{"formula": "thermal ALD of HfSi on Si-terminated HfSi(210) (axes b < c < a) from HfCpCl3, then SiH2I2", "case": "doses: 10 Pa for 2 s then 100 Pa for 10 s, with 5 s purges", "xc": "a mean-field microkinetic model on RPBE//rev-vdW-DF2 (worse than guessing on published processes)", "remark": "this model missed its lab check; the model has no sink for the precursor's carbon, so any that stays limits growth; some by-products' volatility is assumed; no growth of HfSi, with solid C favoured; that may be false, as this functional puts deposition too far uphill", "net Hf atom uptake per ALD cycle at 400 °C [atoms/nm²]": 0.00, "net Si atom uptake per ALD cycle at 400 °C [atoms/nm²]": 0.00}